Calculated properties

Formula  Space group  Case  Method  Remark  Result
BiPSe$_{3}$  R3m  under an applied pressure of 3 GPa  DFT-LDA  -  lowest optical phonon at the zone centre (negative if imaginary) 67.76 cm⁻¹
Hg$_{2}$Cd$_{3}$SSe$_{4}$  Imm2  -  optB86b-vdW  doubtful: it includes the strain energy of another functional's geometry  formation energy -0.40 eV per atom